| Crystal | Case | Functional | Remark | Adsorption energy (negative if bound) [eV] |
|---|---|---|---|---|
| GeCl4 adsorbed on amorphous Al2O3 with 7.2 OH per nm² | coverage 0.90 per nm², intact | RPBE-D3//r²SCAN+rVV10 | not checked against measurements; one small patch, and a learned potential made the glass; the surface is metastable, as it has a lower form; a bond of the surface opens | -0.64 |